* bare TiN(100) vs. a-SiO2, σ(OH) = 4.1 nm⁻², initial uptake of MoCl5 after the inhibitor butyltrihydroxysilane (100 Pa; a full layer wherever it stays), precursor at 10 Pa: transition-state theory on r²SCAN+rVV10 (no better than guessing on published processes) (remark: this method missed its lab check on sticking probabilities; first steps on ideal surfaces, not a film's selectivity; one patch of a glass that a learned potential made; the slab has a lower form; this approach missed its lab check on selectivity; uptake on SiO2 is rough; uptake on TiN(100) is rough) log10 of the uptake rate on TiN(100) over that on SiO2 at 250 °C -42.6, log10 of the uptake rate on TiN(100) over that on SiO2 at 400 °C -33.5